{"formula": "TaS₂ (tantalum(IV) sulfide)", "case": "two-dimensional structure, bilayer, one layer rotated by 180°, S directly above Ta", "xc": "rev-vdW-DF2", "work function Φ [eV]": 6.13}